r²SCAN+rVV10 predicts that a free-standing (110) slab of monoclinic (P21/c) ZrO2 with 5 cation layers (uncovered surfaces) (remark: not checked against measurements; the k-mesh can miss a band edge) has a depth of the bulk conduction band minimum below the higher of the two surface vacuum levels of 2.02 eV and an Eea relative to the bulk conduction-band edge (face with the lower vacuum energy) of 1.99 eV. one-shot HSE06 on r²SCAN+rVV10 orbitals and geometries gives a free-standing (-111) slab of monoclinic (P21/c) HfO2 with 3 cation layers (bare slab, in-plane cell relaxed, areas from the unrelaxed cell) (remark: not checked against measurements; the k-mesh can miss a band edge) a mean electron affinity χ of the two faces, referenced to the bulk conduction band minimum of 2.25 eV. one-shot HSE06 on r²SCAN+rVV10 orbitals and geometries gives a free-standing (01-11) film of 6 cation layers cut from hexagonal (P-3m1) La2O3 (indices based on a 3.9 × 3.9 × 6.1 Å unit cell, 2×1 supercell, coverage of 5 H2O per 55 Å² on each side) (remark: not checked against measurements; sensitive to the arrangement of H; the k-mesh can miss a band edge) a mean electron affinity χ of the two faces, referenced to the bulk conduction band minimum of 1.10 eV. one-shot HSE06 on r²SCAN+rVV10 orbitals and geometries gives an isolated MgO(110) slab of 10 cation planes built from the B1 (Fm-3m) phase (cell: 2×2, cell area: 50 Å², HCl uptake: 2 per face per cell) (remark: not checked against measurements; sensitive to the arrangement of H; the k-mesh can miss a band edge) a mean electron affinity χ of the two faces, referenced to the bulk conduction band minimum of 2.16 eV. r²SCAN+rVV10 gives an isolated TiO2(110) slab of 5 cation planes built from the α-PbO2-like Pbcn phase (bare slab, Miller indices for a 4.5 × 5.5 × 4.9 Å cell) (remark: not checked against measurements; the k-mesh can miss a band edge) a mean electron affinity χ of the two faces, referenced to the bulk conduction band minimum of 4.47 eV. r²SCAN+rVV10 predicts that a free-standing (001) film of 6 cation layers cut from monoclinic (P21/c) Hf0.5Zr0.5O2 (Hf and Zr in alternate planes, at +1.5% biaxial strain, bare) (remark: not checked against measurements; the k-mesh can miss a band edge) has a depth of the bulk conduction band minimum below the higher of the two surface vacuum levels of 3.34 eV and an Eea relative to the bulk conduction-band edge (face with the lower vacuum energy) of 3.26 eV. r²SCAN+rVV10 gives a free-standing (001) film of 6 cation layers cut from β (C2/m) Ga2O3 (indexed on a 12.2 × 3.0 × 5.8 Å cell, 2×1 cell, with 2 × (O replaced by NH) on each face per 37 Å² cell) (remark: not checked against measurements; sensitive to the arrangement of H; the k-mesh can miss a band edge) a mean electron affinity χ of the two faces, referenced to the bulk conduction band minimum of 4.42 eV. one-shot HSE06 on r²SCAN+rVV10 orbitals and geometries predicts that a freestanding (001)-oriented rutile SnO2 (P42/mnm) film 8 cation layers thick (uncovered surfaces) (remark: not checked against measurements; a one-shot gap may be too wide; the k-mesh can miss a band edge) has a mean electron affinity χ of the two faces, referenced to the bulk conduction band minimum of 4.69 eV.